## alpha-GaN, Mn on the Ga site next to Sn on the Ga site, charge +1, spin 2, about C1 symmetry, nucleus: Ga with 4 N at 1.94 to 1.95 Å, 3.11 Å from the atom with the most spin
HSE06 results
nuclear quadrupole coupling constant (NQCC) of gallium-69: -3.22 MHz
nuclear quadrupole coupling asymmetry η: 0.70
N↑ − N↓ in the atom's Voronoi cell: 0.011 electrons
net s-electron spin within the atom's projector augmented-wave sphere: 0.003 electrons
p-orbital spin population in the atom's PAW sphere: 0.005 electrons
N_d↑ − N_d↓ in the atom's PAW sphere: 0.002 electrons

## β-Ga2O3 [C2/m], Zn on Ga's site next to interstitial Li, charge +2, spin 1, on the Ga site with 4 O at a mean 1.84 Å, about Cs symmetry, nucleus: Ga with 4 O at 1.82 to 1.86 Å, 3.25 Å from the atom with the most spin, mean of 2 alike
DD-PBE0 on HSE06 geometries results
nuclear quadrupole coupling constant (NQCC) of gallium-69: 18.3 MHz
N↑ − N↓ in the atom's Voronoi cell: -0.002 electrons